DFT results

Compound  Case  Theory  Remark  Zero-point energy [eV]
gaseous VI3⁻  quartet, anion of: vanadium triiodide  ωB97X-D3(BJ)  -  0.052
gaseous Fe(CO)3(OH2)⁺  quartet, cation of: aquatricarbonyliron  ωB97X-D3(BJ)  a ground state's spin is unsure  1.275